DFT-HSE06 run on CaSn2Te3, thin (001)-oriented layer, about 13 Å thick ({110} on the underlying cubic axes), with S for the outermost Te finished: ionization potential (IP) = 5.25 eV